We ran HSE on O on C's site next to O on C's site in 4H-SiC (P63mc) (4H polytype, charge +1, spin 1/2, on the hexagonal site of C and the hexagonal site of C, about C1 symmetry, nucleus: Si with 3 C at 1.86 to 1.93 Å and 1 Si at 2.36 Å, 3.25 Å from the atom with the most spin) (remark: this charge is never the stable one) and found that its net spin on the atom (in its Voronoi cell) is 0.039 electrons, its net s spin on the atom (in its PAW sphere) is -0.004 electrons, its net p spin on the atom (in its PAW sphere) is -0.005 electrons and its net d spin on the atom (in its PAW sphere) is 0.010 electrons.

We ran DD-PBE0 on HSE06 geometries on a complex of a substitutional aluminum dopant and a substitutional gold dopant in diamond cubic Si (charge -1, spin 1/2, about Cs symmetry, nucleus: Si with 3 Si at 2.34 to 2.37 Å and 1 Al at 2.43 Å, 4.49 Å from the atom with the most spin, mean of 2 alike) and found that its net spin on the atom (in its Voronoi cell) is 0.026 electrons.

When a gallium monovacancy in zinc-blende GaAs (charge -1, spin 1, about C3v symmetry, nucleus: Ga with 4 As at 2.43 to 2.48 Å, 4.58 Å from the atom with the most spin, mean of 3 alike) is calculated with r2SCAN on HSE06 geometries (remark: probably depends on the cell's size), the net spin on the atom (in its Voronoi cell) is 0.007 electrons.

We ran DD-PBE0 on HSE06 geometries on a complex of a gallium monovacancy and a phosphorus monovacancy in zinc-blende GaP (F4̄3m) (charge +2, spin 1, about Cs symmetry, nucleus: Ga with 4 P at 2.35 to 2.37 Å, 4.43 Å from the atom with the most spin, mean of 2 alike) and found that its net spin on the atom (in its Voronoi cell) is 0.006 electrons.

We ran DD-PBE0 on HSE06 geometries on a complex of a gallium monovacancy and an oxygen monovacancy in InGaZnO₄ (P2/m) (Ga and Zn ordered in rows, charge 0, spin 1/2, on the O site with 2 Ga and 2 Zn at a mean 1.99 Å, about C1 symmetry, nucleus: Ga with 5 O at 1.87 to 2.17 Å, 1.88 Å from the atom with the most spin) and found that its net spin on the atom (in its Voronoi cell) is -0.010 electrons.

When a germanium dopant on a silicon site in sinoite (Si₂N₂O) (charge -1, spin 1/2, about C1 symmetry, nucleus: Si with 1 O at 1.63 Å and 3 N at 1.69 to 1.74 Å, 3.1 Å from the atom with the most spin) is calculated with PBEsol on HSE06 geometries (remark: this charge is never the stable one), the net spin on the atom (in its Voronoi cell) is 0.009 electrons.

We ran DD-PBE0 on HSE06 geometries on a complex of an iron dopant on a gallium site and the hydrogen interstitial in wurtzite GaN (P6₃mc) (charge +1, spin 5/2, about C3v symmetry, nucleus: Ga with 4 N at 1.90 to 2.01 Å and 1 Fe at 2.65 Å, 2.65 Å from the atom with the most spin, mean of 3 alike) and found that its net spin on the atom (in its Voronoi cell) is 0.003 electrons.

We ran r2SCAN on HSE06 geometries on a copper dopant on a gallium site in β-Ga₂O₃ (charge 0, spin 1, on the Ga site with 6 O at a mean 2.00 Å, about Cs symmetry, nucleus: Cu with 6 O at 1.94 to 2.05 Å, part of the defect and with the most spin) and found that its net spin on the atom (in its Voronoi cell) is 1.030 electrons.

We ran PBEsol on HSE06 geometries on C on O's site next to C on O's site in monoclinic HfO2 (P21/c) (charge +1, spin 1/2, on the O site with 3 Hf at a mean 2.08 Å and the O site with 3 Hf at a mean 2.08 Å, about C1 symmetry, nucleus: Hf with 6 O at 2.04 to 2.25 Å and 1 C at 2.33 Å, 3.25 Å from the atom with the most spin) and found that its net spin on the atom (in its Voronoi cell) is 0.054 electrons.

We ran PBEsol on HSE06 geometries on a germanium monovacancy in zinc-blende SiGe (an ordered alloy, charge -1, spin 1/2, about Cs symmetry, nucleus: Ge with 4 Si at 2.40 to 2.42 Å, 6.26 Å from the atom with the most spin) (remark: a lower, rearranged state exists; the state is in doubt; the ground state is unsure) and found that its net spin on the atom (in its Voronoi cell) is 0.014 electrons.

We ran r2SCAN on HSE06 geometries on a complex of a magnesium dopant on a silicon site and an oxygen monovacancy in α-quartz SiO₂ (charge -1, spin 1/2, about C1 symmetry, nucleus: Si with 3 O at 1.61 to 1.62 Å, with the most spin) and found that its net spin on the atom (in its Voronoi cell) is 0.646 electrons.

When a phosphorus monovacancy in zinc-blende InP (charge +2, spin 1/2, about C3v symmetry, nucleus: In with 3 P at 2.51 Å, with the most spin, mean of 3 alike) is calculated with HSE (remark: this charge is never the stable one), the net spin on the atom (in its Voronoi cell) is 0.170 electrons, the net s spin on the atom (in its PAW sphere) is 0.008 electrons, the net p spin on the atom (in its PAW sphere) is 0.072 electrons and the net d spin on the atom (in its PAW sphere) is 0.003 electrons.

We ran r2SCAN on HSE06 geometries on Si on Hf's site in HfSiO4 (I41/amd) (charge -1, spin 1/2, about C1 symmetry, nucleus: Si with 3 O at 1.74 to 1.78 Å, part of the defect and with the most spin) and found that its net spin on the atom (in its Voronoi cell) is 0.625 electrons.

We ran DD-PBE0 on HSE06 geometries on a nitrogen dopant on an oxygen site in cubic Y₂O₃ (charge +3, spin 1, about C1 symmetry, nucleus: Y with 5 O at 2.15 to 2.30 Å and 1 N at 2.72 Å, 2.72 Å from the atom with the most spin) (remark: this charge is never the stable one) and found that its net spin on the atom (in its Voronoi cell) is 0.010 electrons.

When an antimony dopant on a nitrogen site in beta-Si₃N₄ (charge -3, spin 1/2, on the N site with 3 Si at a mean 1.74 Å, about C1 symmetry, nucleus: Si with 4 N at 1.71 to 1.82 Å, 2.69 Å from the atom with the most spin) is calculated with DD-PBE0 on HSE06 geometries (remark: this charge is never the stable one), the net spin on the atom (in its Voronoi cell) is 0.051 electrons.

When a magnesium dopant on a tin site in rutile SnO₂ (charge 0, spin 1, about C2v symmetry, nucleus: Sn with 6 O at 2.01 to 2.08 Å, 4.68 Å from the atom with the most spin, mean of 2 alike) is calculated with PBEsol on HSE06 geometries (remark: not a gapped ground state in this method), the net spin on the atom (in its Voronoi cell) is -0.001 electrons.